crystal  symmetry  system  theory  remark  result  experiment
CSe2  Pa-3, No. 205  -  r2SCAN+rVV10  -  volume 17 Å³/atom  -
BaSiS3  C2/m, No. 12  using the BaSiSe3 cell parameters  DD-RSH-CAM  -  calculated band gap 4.9 eV  -
Cd4Hg2SeTe5  Cm, No. 8  -  HSE12  -  calculated band gap 1.1 eV  -
NiPt4Al5  P3m1  -  DFT (PBEsol)  -  density of states within about 0.2 eV of the Fermi level 0.413 states/eV per atom  -
9R-ZnS  R3m  -  HSE06 hybrid DFT  -  calculated smallest direct gap 3.325 eV  ZnS (cubic, F-43m): band gap = 3.8 eV (single crystal)
GdNbO4  C2/c  +2% uniaxial strain along [010]  DFT (PBEsol)  -  longest distance from Gd to its first shell of neighbours 2.459 Å; mean transverse strain -0.431 %  -
IrPdSi  P4/nmm, No. 129  -  HSE12  -  calculated band gap 0.0 eV  -
CsIF  I4/mmm, No. 139  -  r2SCAN meta-GGA  -  elastic constant C13 13.81 GPa; elastic constant C33 59.46 GPa; elastic constant C44 3.69 GPa; Poisson's ratio (Hill average) 0.338; longitudinal speed of sound in a polycrystal 2.514 km/s; transverse speed of sound in a polycrystal 1.245 km/s  -
CClN  Pmmn, No. 59  -  HLE17  doubtful  electron effective mass 1.14 m_e  -
CrCdO6I  P-31c  no spin  HSE06 hybrid DFT  -  calculated band gap 0.0 eV  -
GaInCr2O8  P-3m1, No. 164  -  r2SCAN meta-GGA  -  calculated smallest direct gap 1.258 eV  -
YSc2GaC  P4/mmm, No. 123  -  DFT (PBEsol)  -  bulk modulus 99 GPa  -
Sc2PdAl4Ge2  I4/mmm, No. 139  -  DFT (PBEsol)  -  calculated band gap 0.0 eV  -
ZnHg4S2Se3  I-4m2, No. 119  -  HSE06 hybrid DFT  -  calculated band gap 0.3 eV  -
RuAl2  I4/mmm, No. 139  biaxial ε_∥ = -0.75%, (100) plane  r2SCAN meta-GGA  -  energy relative to the unstrained cell 1.809 meV/atom; mean in-plane stress, positive in tension -2.729 GPa  -
Sc5Bi4Se  Immm, No. 71  -  SevenNet-l3i5 (machine-learned potential)  -  volume 26 Å³/atom  -